| formula | theory | remark | common logarithm of the doping limit per cubic centimetre |
|---|---|---|---|
| (Si, B)-codoped GaSb (10^17.6 and 10^19.2 cm⁻³, respectively) grown at 625 °C with anion share 0.5 under a hydrogen partial pressure of 10^−2 bar and post-annealed at 450 °C | VASP (PBEsol) | in holes, at the solubility limit | 19.65 |
| GaAs–GaP alloy (50% GaP) doped with Be to 10^18.55 cm⁻³, grown at 1000 °C, anion share 0.57 and a hydrogen partial pressure of 10^−1 bar, with a post-growth anneal at 550 °C | Our DFT code (r2SCAN) | in holes, at the solubility limit | 20.56 |